{"compound": "amorphous Zr48Ti21Ga16Al15 oxide", "method": "r2SCAN+rVV10", "remark": "a learned potential made the glass", "Cahill-Pohl minimum thermal conductivity at 300 K [W m-1 K-1]": 1.2, "glass-limit thermal conductivity from Cahill's formula for T ≫ Θ_D [W m-1 K-1]": 1.4, "longitudinal sound velocity v_l [km s⁻¹]": 6.17, "S-wave velocity [km s⁻¹]": 3.32}
{"compound": "amorphous silicon lithium yttrium oxide (Si0.55Li0.33Y0.12O1.445)", "method": "r2SCAN+rVV10", "remark": "a learned potential made the glass", "Cahill-Pohl minimum thermal conductivity at 300 K [W m-1 K-1]": 1.1, "glass-limit thermal conductivity from Cahill's formula for T ≫ Θ_D [W m-1 K-1]": 1.2, "longitudinal sound velocity v_l [km s⁻¹]": 5.52, "S-wave velocity [km s⁻¹]": 3.20}
{"compound": "amorphous Te-Sb-Se (16 at.% Sb and 8 at.% Se, balance Te)", "method": "r2SCAN+rVV10", "remark": "a learned potential made the glass; its conductivities tend to be high", "Cahill-Pohl minimum thermal conductivity at 300 K [W m-1 K-1]": 0.23, "glass-limit thermal conductivity from Cahill's formula for T ≫ Θ_D [W m-1 K-1]": 0.23, "longitudinal sound velocity v_l [km s⁻¹]": 2.21, "S-wave velocity [km s⁻¹]": 1.15}
{"compound": "amorphous As-Te-Ge (30 at.% Te and 27 at.% Ge, balance As)", "method": "r2SCAN+rVV10", "remark": "a learned potential made the glass; its conductivities tend to be high", "Cahill-Pohl minimum thermal conductivity at 300 K [W m-1 K-1]": 0.32, "glass-limit thermal conductivity from Cahill's formula for T ≫ Θ_D [W m-1 K-1]": 0.33, "longitudinal sound velocity v_l [km s⁻¹]": 2.63, "S-wave velocity [km s⁻¹]": 1.46}
{"compound": "amorphous Si0.621N0.379:H (5 at.% H, 2.569 g/cc)", "method": "r2SCAN+rVV10", "remark": "a learned potential made the glass", "Cahill-Pohl minimum thermal conductivity at 300 K [W m-1 K-1]": 1.3, "glass-limit thermal conductivity from Cahill's formula for T ≫ Θ_D [W m-1 K-1]": 1.8, "longitudinal sound velocity v_l [km s⁻¹]": 8.57, "S-wave velocity [km s⁻¹]": 5.01}
{"compound": "amorphous Se-Ge-Te (39 at.% Ge and 7 at.% Te, balance Se)", "method": "r2SCAN+rVV10", "remark": "a learned potential made the glass; its conductivities tend to be high", "Cahill-Pohl minimum thermal conductivity at 300 K [W m-1 K-1]": 0.30, "glass-limit thermal conductivity from Cahill's formula for T ≫ Θ_D [W m-1 K-1]": 0.30, "longitudinal sound velocity v_l [km s⁻¹]": 2.44, "S-wave velocity [km s⁻¹]": 1.36}
{"compound": "amorphous indium hafnium tin oxide (In0.62Hf0.3Sn0.08O1.69)", "method": "r2SCAN+rVV10", "remark": "a learned potential made the glass", "Cahill-Pohl minimum thermal conductivity at 300 K [W m-1 K-1]": 0.89, "glass-limit thermal conductivity from Cahill's formula for T ≫ Θ_D [W m-1 K-1]": 0.99, "longitudinal sound velocity v_l [km s⁻¹]": 4.93, "S-wave velocity [km s⁻¹]": 2.48}
{"compound": "amorphous Sn54In46 oxide", "method": "r2SCAN+rVV10", "remark": "a learned potential made the glass", "Cahill-Pohl minimum thermal conductivity at 300 K [W m-1 K-1]": 0.92, "glass-limit thermal conductivity from Cahill's formula for T ≫ Θ_D [W m-1 K-1]": 1.0, "longitudinal sound velocity v_l [km s⁻¹]": 5.09, "S-wave velocity [km s⁻¹]": 2.58}
{"compound": "amorphous Si35Zr15Te50 oxide", "method": "r2SCAN+rVV10", "remark": "a learned potential made the glass", "Cahill-Pohl minimum thermal conductivity at 300 K [W m-1 K-1]": 0.71, "glass-limit thermal conductivity from Cahill's formula for T ≫ Θ_D [W m-1 K-1]": 0.75, "longitudinal sound velocity v_l [km s⁻¹]": 3.81, "S-wave velocity [km s⁻¹]": 2.22}
{"compound": "amorphous Si0.2B0.435N0.365:H (15 at.% H, 2.636 g/cc)", "method": "r2SCAN+rVV10", "remark": "a learned potential made the glass", "Cahill-Pohl minimum thermal conductivity at 300 K [W m-1 K-1]": 1.8, "glass-limit thermal conductivity from Cahill's formula for T ≫ Θ_D [W m-1 K-1]": 3.1, "longitudinal sound velocity v_l [km s⁻¹]": 10.7, "S-wave velocity [km s⁻¹]": 6.19}
{"compound": "amorphous Ta45Te55 oxide", "method": "r2SCAN+rVV10", "remark": "a learned potential made the glass", "Cahill-Pohl minimum thermal conductivity at 300 K [W m-1 K-1]": 0.63, "glass-limit thermal conductivity from Cahill's formula for T ≫ Θ_D [W m-1 K-1]": 0.66, "longitudinal sound velocity v_l [km s⁻¹]": 3.43, "S-wave velocity [km s⁻¹]": 1.95}
{"compound": "amorphous Zn73Si27 oxide", "method": "r2SCAN+rVV10", "remark": "a learned potential made the glass", "Cahill-Pohl minimum thermal conductivity at 300 K [W m-1 K-1]": 0.95, "glass-limit thermal conductivity from Cahill's formula for T ≫ Θ_D [W m-1 K-1]": 1.1, "longitudinal sound velocity v_l [km s⁻¹]": 5.11, "S-wave velocity [km s⁻¹]": 2.59}
{"compound": "amorphous Al-Ti-O (cation ratio Al:Ti = 79:21)", "method": "r2SCAN+rVV10", "remark": "a learned potential made the glass", "Cahill-Pohl minimum thermal conductivity at 300 K [W m-1 K-1]": 1.4, "glass-limit thermal conductivity from Cahill's formula for T ≫ Θ_D [W m-1 K-1]": 1.8, "longitudinal sound velocity v_l [km s⁻¹]": 7.75, "S-wave velocity [km s⁻¹]": 4.17}
{"compound": "amorphous silicon calcium oxide (Si0.61Ca0.39O1.61)", "method": "r2SCAN+rVV10", "remark": "a learned potential made the glass", "Cahill-Pohl minimum thermal conductivity at 300 K [W m-1 K-1]": 1.0, "glass-limit thermal conductivity from Cahill's formula for T ≫ Θ_D [W m-1 K-1]": 1.2, "longitudinal sound velocity v_l [km s⁻¹]": 5.80, "S-wave velocity [km s⁻¹]": 3.14}
{"compound": "amorphous Al77La18Si5 oxide", "method": "r2SCAN+rVV10", "remark": "a learned potential made the glass", "Cahill-Pohl minimum thermal conductivity at 300 K [W m-1 K-1]": 1.1, "glass-limit thermal conductivity from Cahill's formula for T ≫ Θ_D [W m-1 K-1]": 1.4, "longitudinal sound velocity v_l [km s⁻¹]": 6.32, "S-wave velocity [km s⁻¹]": 3.36}
{"compound": "amorphous Al89Si11 oxynitride with 42% N", "method": "r2SCAN+rVV10", "remark": "a learned potential made the glass", "Cahill-Pohl minimum thermal conductivity at 300 K [W m-1 K-1]": 1.5, "glass-limit thermal conductivity from Cahill's formula for T ≫ Θ_D [W m-1 K-1]": 2.1, "longitudinal sound velocity v_l [km s⁻¹]": 8.75, "S-wave velocity [km s⁻¹]": 4.89}
{"compound": "amorphous Sn58Ga22Al20 oxide", "method": "r2SCAN+rVV10", "remark": "a learned potential made the glass", "Cahill-Pohl minimum thermal conductivity at 300 K [W m-1 K-1]": 1.1, "glass-limit thermal conductivity from Cahill's formula for T ≫ Θ_D [W m-1 K-1]": 1.2, "longitudinal sound velocity v_l [km s⁻¹]": 5.65, "S-wave velocity [km s⁻¹]": 2.98}
{"compound": "amorphous gallium tin zinc oxide (Ga0.46Sn0.44Zn0.1O1.67)", "method": "r2SCAN+rVV10", "remark": "a learned potential made the glass", "Cahill-Pohl minimum thermal conductivity at 300 K [W m-1 K-1]": 1.0, "glass-limit thermal conductivity from Cahill's formula for T ≫ Θ_D [W m-1 K-1]": 1.2, "longitudinal sound velocity v_l [km s⁻¹]": 5.52, "S-wave velocity [km s⁻¹]": 2.84}
{"compound": "amorphous Te-Ge-In (15 at.% Ge and 15 at.% In, balance Te)", "method": "r2SCAN+rVV10", "remark": "a learned potential made the glass; its conductivities tend to be high", "Cahill-Pohl minimum thermal conductivity at 300 K [W m-1 K-1]": 0.25, "glass-limit thermal conductivity from Cahill's formula for T ≫ Θ_D [W m-1 K-1]": 0.25, "longitudinal sound velocity v_l [km s⁻¹]": 2.33, "S-wave velocity [km s⁻¹]": 1.26}
{"compound": "amorphous Se-As-S (25 at.% As and 5 at.% S, balance Se)", "method": "r2SCAN+rVV10", "remark": "a learned potential made the glass; its conductivities tend to be high", "Cahill-Pohl minimum thermal conductivity at 300 K [W m-1 K-1]": 0.25, "glass-limit thermal conductivity from Cahill's formula for T ≫ Θ_D [W m-1 K-1]": 0.25, "longitudinal sound velocity v_l [km s⁻¹]": 2.10, "S-wave velocity [km s⁻¹]": 1.09}
{"compound": "amorphous Ge8Te60S32", "method": "r2SCAN+rVV10", "remark": "a learned potential made the glass; its conductivities tend to be high", "Cahill-Pohl minimum thermal conductivity at 300 K [W m-1 K-1]": 0.25, "glass-limit thermal conductivity from Cahill's formula for T ≫ Θ_D [W m-1 K-1]": 0.25, "longitudinal sound velocity v_l [km s⁻¹]": 2.24, "S-wave velocity [km s⁻¹]": 1.20}
{"compound": "amorphous aluminum silicon oxide (Al0.54Si0.46O1.73)", "method": "r2SCAN+rVV10", "remark": "a learned potential made the glass", "Cahill-Pohl minimum thermal conductivity at 300 K [W m-1 K-1]": 1.2, "glass-limit thermal conductivity from Cahill's formula for T ≫ Θ_D [W m-1 K-1]": 1.5, "longitudinal sound velocity v_l [km s⁻¹]": 6.50, "S-wave velocity [km s⁻¹]": 3.77}
{"compound": "amorphous As-S-Se (34 at.% S and 32 at.% Se, balance As)", "method": "r2SCAN+rVV10", "remark": "a learned potential made the glass; its conductivities tend to be high", "Cahill-Pohl minimum thermal conductivity at 300 K [W m-1 K-1]": 0.28, "glass-limit thermal conductivity from Cahill's formula for T ≫ Θ_D [W m-1 K-1]": 0.29, "longitudinal sound velocity v_l [km s⁻¹]": 2.33, "S-wave velocity [km s⁻¹]": 1.21}
{"compound": "amorphous Se-Ge-Sb (18 at.% Ge and 6 at.% Sb, balance Se)", "method": "r2SCAN+rVV10", "remark": "a learned potential made the glass; its conductivities tend to be high", "Cahill-Pohl minimum thermal conductivity at 300 K [W m-1 K-1]": 0.25, "glass-limit thermal conductivity from Cahill's formula for T ≫ Θ_D [W m-1 K-1]": 0.25, "longitudinal sound velocity v_l [km s⁻¹]": 2.11, "S-wave velocity [km s⁻¹]": 1.14}